{"compound": "c-silicon", "system": "substitutional germanium atom adjacent to a hydrogen interstitial defect, net spin 1 μB at charge 0 and 0 μB at charge -1, in a metastable form at charge 0", "method": "DFT (r2SCAN)", "remark": "one charge is never the lowest (negative U); from an extrapolated curve; such barriers missed their lab check, and real ones can be far lower", "electron capture barrier Eb (classical, CCD, initial charge state q = 0) [eV]": 0.42, "classical hole capture barrier at charge -1 from the configuration coordinate diagram [eV]": 0.07}
{"compound": "amorphous In-Ga-Zn oxide (In:Ga:Zn = 3:1:2)", "system": "O atom (bonded to 3 In and 1 Zn; 2.82 Å from the defect) at interstitial H (charge +1; as a hydroxyl; nearest metals Zn at 2.3 Å, Ga at 2.4 Å, Zn at 2.7 Å, In at 2.8 Å and Ga at 2.9 Å)", "method": "DFT (r2SCAN)", "remark": "such values missed their lab check; a learned potential made the glass", "oxygen-17 quadrupolar coupling C_Q [MHz]": 1.35, "quadrupolar asymmetry parameter ηQ": 0.70}
{"compound": "pair of neutral Ge and Ta atoms in vacuum", "system": "lowest electronic state found, relative to the separate atoms", "method": "scalar-relativistic MP2", "remark": "not checked against measurements; lacks spin-orbit coupling, which matters here", "interaction energy at a separation of 1 Å [eV]": 174.6, "interaction energy at a separation of 1.1 Å [eV]": 109.5, "interaction energy at a separation of 1.2 Å [eV]": 69.09, "interaction energy at a separation of 1.3 Å [eV]": 43.71, "interaction energy at a separation of 1.4 Å [eV]": 27.63, "interaction energy at a separation of 1.5 Å [eV]": 17.16}
{"compound": "gas-phase reaction Zn(tfac)2 → Zn(tfac) + tfac", "system": "tfac: trifluoroacetylacetonato", "method": "a collision-limit estimate on r2SCAN-D4//PBE0-D3(BJ)", "remark": "not checked against measurements", "upper-bound log10 k(p→∞) at 200 °C, with k in s⁻¹": -24.8, "upper-bound log10 k(p→∞) at 300 °C, with k in s⁻¹": -16.8, "upper-bound log10 k(p→∞) at 400 °C, with k in s⁻¹": -11.1}
{"compound": "gas-phase ion-pair formation e⁻ + CrCp → Cr⁺ + Cp⁻ + e⁻", "method": "r2SCAN-D4//ωB97X-D3(BJ)", "remark": "not checked against measurements", "thermodynamic threshold (T = 0 K) [eV]": 7.90}
{"compound": "bare W(110)", "system": "H2 adsorbed, 1.13 nm² cell", "method": "transition-state theory on r2SCAN+rVV10", "remark": "the adsorbed molecule has a nearly broken bond", "Arrhenius E_des for intact molecular desorption at 250 °C [eV]": 0.52, "log10 of the pre-exponential for desorption of the adsorbed molecule without reaction, in s⁻¹, at 250 °C": 14.7, "log10 of the rate coefficient for molecular desorption in s⁻¹ at 150 °C": 8.5, "log10 of the rate coefficient for molecular desorption in s⁻¹ at 250 °C": 9.7, "log10 of the rate coefficient for molecular desorption in s⁻¹ at 350 °C": 10.5, "log10 of the rate coefficient for molecular desorption in s⁻¹ at 450 °C": 11.1}
{"compound": "the gas-phase reaction Si(OtBu)4 + H2S → Si(OtBu)3(SH) + tBuOH", "method": "transition-state theory on PBE0-D3(BJ)//ωB97M-V", "remark": "not checked against measurements; the barrier from the reactants' complex may be much higher", "log10 of the pseudo-first-order rate constant in s⁻¹ at 100 Pa of co-reactant and 200 °C": -15.8, "log10 of the pseudo-first-order rate constant in s⁻¹ at 100 Pa of co-reactant and 300 °C": -12.7, "log10 of the pseudo-first-order rate constant in s⁻¹ at 100 Pa of co-reactant and 400 °C": -10.5}
{"compound": "an adlayer of atomic Cl on Co/Si-terminated CoSi2(110)", "system": "1.21 nm² cell", "method": "RPBE//rev-vdW-DF2", "remark": "not checked against measurements", "mean energy of formation per adsorbate from Cl2(g) at 0.8 per nm² [eV]": -1.61, "mean energy of formation per adsorbate from Cl2(g) at 3.3 per nm² [eV]": -1.56, "mean energy of formation per adsorbate from Cl2(g) at 4.9 per nm² [eV]": -1.52, "mean energy of formation per adsorbate from Cl2(g) at 6.6 per nm² [eV]": -1.49, "mean energy of formation per adsorbate from Cl2(g) at 8.2 per nm² [eV]": -1.43, "mean energy of formation per adsorbate from Cl2(g) at 9.9 per nm² [eV]": -1.38}
{"compound": "a-InGaZnO (In:Ga:Zn = 3:2:1)", "system": "O vacancy holding one H (charge 0; as H on metal; the missing O was bonded to 2 In, 1 Ga and 1 Zn; nearest metals Ga at 1.9 Å, In at 2.4 Å, Zn at 2.5 Å, In at 2.6 Å and In at 3.6 Å)", "method": "LAK on r2SCAN geometries", "remark": "not checked against measurements; a learned potential made the glass; it may ionize in a larger cell; this form is never the stable one in HSE06", "standard deviation of the full EPR spectrum due to In, Ga and H hyperfine splittings [mT]": 544.7, "standard deviation of the complete electron paramagnetic resonance line shape from hyperfine coupling to all indium, gallium and hydrogen nuclei but the single largest contributor [mT]": 9.5, "normalized participation ratio of the spin density (~170-atom cell)": 0.028}
{"compound": "single Mo atom on suspended h-BN monolayer containing one Stone-Wales (5-7-7-5) defect", "system": "at the transition state for passing through", "method": "r2SCAN+rVV10", "remark": "the atom heals the defect", "out-of-plane position relative to the sheet center plane [Å]": 0.80, "atoms-in-molecules (AIM) charge on Mo [e]": 0.88, "Mo magnetic moment (Hirshfeld) [μ_B]": 1.01, "net spin moment [μ_B]": 2, "nearest-neighbor Mo–N distance [Å]": 1.98, "nearest-neighbor Mo–B distance [Å]": 2.02}
{"compound": "elementary step CH2NH* + * → CH2N* + H* on Mo(321)", "method": "rev-vdW-DF2", "dTS(N-H), breaking bond [Å]": 1.42, "magnitude of the imaginary vibrational wavenumber at the saddle point, slab kept rigid [1/cm]": 1227, "total net Bader charge of the adsorbed species in the TS geometry [e]": -1.17, "ΔZPE‡ (forward) [eV]": -0.17}
{"compound": "bare m-ZrO2(-111) surface", "system": "surface Zr atom (bonded to 6 O and 2 H, and to B of the adsorbate; 1.3 Å below the adsorbate-free surface's top heavy atom) beside reacted B2H6 (rearranged), coverage 0.75 per nm²", "method": "r2SCAN ΔSCF on r2SCAN+rVV10 geometries", "remark": "its lab check passed, but had no case like this; other products may be lower; less sure for a transition metal in a compound", "Zr 3d5/2 binding energy shift relative to the substrate peak [eV]": 0.07, "Zr 3d5/2 initial-state shift vs. the substrate line [eV]": 0.05, "ΔBE_final(Zr 3d5/2) vs. substrate peak [eV]": 0.02}
{"compound": "bare a-InGaZnO4", "system": "Si atom (bonded to 2 N and 2 C) of intact adsorbed SiMe2(NMe2)2, coverage 0.86 per nm²", "method": "PBEsol ΔSCF on r2SCAN+rVV10 geometries", "remark": "its lab check passed, but had no case like this; one small patch, and a learned potential made the glass", "EB(Si 2p3/2) (adsorbate-free surface E_vac = 0, calibrated to one experimental line) [eV]": 107.76}
{"compound": "pristine (111) facet of Cu", "system": "ordered monolayer of the carboxylic acid C5H10O2 (R-COOH → RCOO* + ½ H2, R = butyl), 4.55 molecules per nm², 1 per cell", "method": "optB88-vdW on rev-vdW-DF2 geometries", "remark": "not checked against measurements; noisy by about 0.05 eV", "work function of the bare surface [eV]": 5.09}
{"compound": "gas-phase ligand exchange between WOCl4 and SiH3N(CH3)2 to form WO(N(CH3)2)Cl3 and SiH3Cl", "method": "ωB97X-D3(BJ)", "R_W–Cl (reacting bond in reactant 1) [Å]": 2.28, "Mayer bond order of the reacting W-Cl bond in the first reactant": 1.10, "W Hirshfeld charge (first reactant) [e]": 0.69, "d(Si–N) of the reacting bond in the second reactant [Å]": 1.72, "Si–N Mayer bond order in the second reactant (reacting bond)": 1.11, "Si Hirshfeld charge (reactant 2) [e]": 0.34}
{"compound": "gas-phase dissociation Ru(dmbd)(CO) → Ru(CO) + dmbd", "system": "dmbd: 2,3-dimethylbutadiene", "method": "ωB97M-V//ωB97X-D3(BJ)", "remark": "not checked against measurements", "bond dissociation energy at 0 K [eV]": 2.52}
{"compound": "disilicon dinitride oxide (Si2N2O)", "space_group": "Cmc21", "system": "carbon dopant on a nitrogen site adjacent to a hydrogen interstitial defect, charge -1, spin 1/2, about C1 symmetry, nucleus: Si with 1 O at 1.64 Å, 3 N at 1.74 to 1.84 Å and 1 H at 1.80 Å, 1.8 Å from the atom with the most spin", "method": "hybrid DFT (HSE06)", "remark": "this charge is never the stable one", "site spin magnetisation (Voronoi-cell integration) [electrons]": 0.057, "atomic s spin population ρs (PAW sphere) [electrons]": 0.008, "integrated p spin density inside the atomic PAW sphere [electrons]": 0.031, "d contribution to the site's PAW-sphere spin magnetisation [electrons]": 0.022}
{"compound": "boron nitride (BN)", "space_group": "F-43m", "system": "zinc dopant on a boron site, charge +1, 2 unpaired electrons, no free-carrier scattering, 1e20 defects/cm³", "method": "HSE06 (partly with r2SCAN force constants) + T-matrix and Boltzmann transport", "remark": "the same calculation in r2SCAN missed its lab check on dopants that give free carriers; the defect's scattering is probably a little low; leaves out scattering by the defect's spin or reorientation; rough, as its spin state depends on the k-points", "mean defect scattering rate of 3 THz phonons [ns⁻¹]": 1.1, "mean defect scattering rate of 4 THz phonons [ns⁻¹]": 5.5, "mean defect scattering rate of 6 THz phonons [ns⁻¹]": 430, "mean defect scattering rate of 8 THz phonons [ns⁻¹]": 190, "mean defect scattering rate of 12 THz phonons [ns⁻¹]": 130, "mean defect scattering rate of 16 THz phonons [ns⁻¹]": 120}
{"compound": "ordered Hf0.5Zr0.5O2", "space_group": "Pc", "system": "carbon dopant on an oxygen site adjacent to the oxygen vacancy, polar orthorhombic phase, Hf and Zr in alternate (001) planes, charge +1, spin 1/2, on the O site with 2 Hf and 2 Zr at a mean 2.19 Å and the O site with 2 Hf and 2 Zr at a mean 2.19 Å, about C1 symmetry, nucleus: O with 2 Hf at 2.03 to 2.21 Å and 1 Zr at 2.11 Å, 2.53 Å from the atom with the most spin", "method": "hybrid DFT (HSE06)", "remark": "this charge is never the stable one", "isotropic hyperfine interaction with the oxygen-17 nucleus [MHz]": -38.1, "¹⁷O anisotropic hfi parameter (A∥ − a)/2 [MHz]": -11.8, "nuclear quadrupole coupling constant of ¹⁷O [MHz]": 1.92, "electric field gradient asymmetry parameter": 0.21, "site spin magnetisation (Voronoi-cell integration) [electrons]": 0.075, "atomic s spin population ρs (PAW sphere) [electrons]": 0.005}
{"compound": "surface reaction RuH* + H* → Ru* + H2* on the Al-terminated RuAl(100) surface", "method": "harmonic transition-state theory on RPBE//rev-vdW-DF2", "remark": "the saddle is only one stage's, and another may be higher; DFT didn't follow the whole path", "log₁₀(k1/s⁻¹), forward step, per site with θ = 1 for each adsorbed reactant, T = 200 °C": 10.2, "log₁₀(k1/s⁻¹), forward step, per site with θ = 1 for each adsorbed reactant, T = 300 °C": 11.3, "log₁₀(k1/s⁻¹), forward step, per site with θ = 1 for each adsorbed reactant, T = 400 °C": 12.1}
{"compound": "a-Al2O3 functionalized with OH at 7.2 groups/nm²", "system": "S atom (in CH3O3S; bonded to 3 O and C) of reacted MeSO3H (split into CH3O3S (on Al) and H (on O)), coverage 0.90 per nm²", "method": "r2SCAN ΔSCF on r2SCAN+rVV10 geometries", "remark": "its lab check passed, but had no case like this; one small patch, and a learned potential made the glass; the surface is metastable, as it has a lower form; other products may be lower", "EB(S 2p3/2) (adsorbate-free surface E_vac = 0, calibrated to one experimental line) [eV]": 173.98}
{"compound": "the aqueous equilibrium [AlCl(H2O)5]²⁺ ⇌ [AlCl(OH)(H2O)4]⁺ + H⁺", "method": "ωB97M-V/SMD//B3LYP-D4 with 12 explicit outer waters plus a DLPNO-CCSD(T) correction found without them", "remark": "the same calculation in ωB97M-V/SMD missed its lab check; the method's mean absolute error on like measurements is 1.9 log units", "acidity constant pK_a at 25 °C": 5.2}
{"compound": "In2O3 (Ia-3) with Al on 1.56% of the In sites (4.8×10²⁰ cm⁻³)", "system": "periodic array of neutral dopants, site beside 6 O, at the undoped r2SCAN lattice, a competing form, moved to the site beside 6 O, site symmetry 2", "method": "DFT (r2SCAN)", "remark": "not checked against measurements", "energy relative to the preferred form with site symmetry -3 [eV]": 0.21, "mean nearest-neighbour distance of aluminum [Å]": 2.007, "min. NN distance of Al [Å]": 1.943, "longest Al nearest-neighbor bond length [Å]": 2.071, "off-centre displacement of aluminum [Å]": 0.01}
{"compound": "pristine (110) facet of Ta", "system": "ordered monolayer of the thiol C12H26S (R-SH → RS* + ½ H2, R = dodecyl), 4.35 molecules per nm², 1 per cell", "method": "optB88-vdW on rev-vdW-DF2 geometries", "remark": "not checked against measurements; noisy by about 0.05 eV", "work function of the bare surface [eV]": 4.99}